compound & symmetry & theory & result \\
\hline
Bi3O5 & C2/m & r2SCAN & avg. Bader charge (Bi) 2.02 e; avg. Bader charge (O) -1.21 e \\
alpha-KB$_3$H$_8$ & - & r²SCAN + spin-orbit coupling & valence-band spin-splitting energy 0.00 meV; α (VB spin splitting) 0.00 eV Å; CB spin splitting 0.00 meV; k-linear conduction-band spin-splitting coefficient 0.00 eV Å \\
ZrRhPdSn & F-43m & r2SCAN & R at λ = 450 nm 47 %; R at λ = 550 nm 48 %; R at λ = 633 nm 43 %; R at λ = 650 nm 43 % \\
MnTaO$_4$ & No. 13 & r²SCAN+U & formation energy from the elements -2.71 eV/atom \\
CsAgCeBr$_6$ & No. 163 & r²SCAN+rVV10 & avg. Bader charge (Cs) 0.88 e; avg. Bader charge (Ag) 0.56 e; avg. Bader charge (Ce) 2.06 e; avg. Bader charge (Br) -0.58 e \\
Y$_6$AlS$_5$ & No. 12 & r2SCAN & 11 component of the elastic stiffness tensor in Voigt notation 151 GPa; 12 component of the elastic stiffness tensor in Voigt notation 42.6 GPa; 13 component of the elastic stiffness tensor in Voigt notation 58.7 GPa; 22 component of the elastic stiffness tensor in Voigt notation 151 GPa; 23 component of the elastic stiffness tensor in Voigt notation 59.3 GPa; 33 component of the elastic stiffness tensor in Voigt notation 133 GPa \\
Mn$_6$Ga$_2$N & No. 123 & r2SCAN & mean Bader atomic volume of manganese 12.7 Å^3; mean Bader atomic volume of gallium 18.2 Å^3; mean Bader atomic volume of nitrogen 9.9 Å^3 \\
Li$_2$ZrF$_6$ & No. 15 & r²SCAN shifted to the HSE06 gap & principal refractive index at 589 nm (47° from a) 1.53; b-axis refractive index at 589 nm 1.54; refractive index at 23° from [001] at a wavelength of 589 nm 1.57 \\
Sr$_2$UVS$_6$ & No. 2 & r2SCAN & shortest V–S bond length 2.42 Å; shortest U–S bond length 2.59 Å; shortest Sr–S bond length 2.98 Å \\
Nb$_2$Rh$_5$Al & No. 55 & r2SCAN & 44 component of the elastic stiffness tensor in Voigt notation 130 GPa; 55 component of the elastic stiffness tensor in Voigt notation 132 GPa; 66 component of the elastic stiffness tensor in Voigt notation 87.1 GPa \\
Sc2CrCo5B2 & P4/mbm & r2SCAN & atomic volume 11.2 Å³ per atom \\
Hf$_3$NiPt$_2$Zn$_3$ & No. 189 & r2SCAN & R at λ = 450 nm 53 %; R at λ = 550 nm 58 %; R at λ = 633 nm 56 %; R at λ = 650 nm 56 % \\
SrYB12 & Fm-3m & r2SCAN & mean Bader atomic volume of strontium 16.2 Å^3; mean Bader atomic volume of yttrium 15.4 Å^3; mean Bader atomic volume of boron 9.1 Å^3 \\
RbK2PuO5 & Immm & r²SCAN+U & formation energy from the elements -2.25 eV/atom \\
SrCa$_8$Sb$_6$ & No. 148 & r²SCAN+rVV10 & Sb 5s PDOS per atom integrated over occupied states 1.8; mean energy of the filled antimony 5s states measured from the valence band edge -8.31 eV; Sb 5p PDOS per atom integrated over occupied states 5.0; mean energy of the filled antimony 5p states measured from the valence band edge -1.40 eV \\
C11H18N2Sn & P-1 & r²SCAN+rVV10 & K/μ 2.05; longitudinal speed of sound 3.37 km/s; transverse speed of sound 1.83 km/s; Debye sound velocity v$_D$ 2.04 km/s; Debye temperature θ$_D$ 295 K; minimal lattice thermal conductivity (k$_{min}$) 0.92 W/(m K) \\